Computed values

With DFT-HSE06, we obtain for an interstitial hydrogen atom in zinc-blende AlP (F-43m) (defect charge of -1) (remark: rough, as an atom is too loosely held to be harmonic) a longitudinal force constant Φ_L(H–Al) for the 2 Al atoms nearest to H of 0.0 eV/Å², a radial force constant per pair for the 3rd to 4th shortest H–Al distances of -0.9 eV/Å², a H–P stretching force constant for the nearest P atom of 1.7 eV/Å², a H–P stretching force constant for the 2nd to 5th nearest P atoms of 1.2 eV/Å² and a H–P stretching force constant for the 6th nearest P atom of 0.8 eV/Å².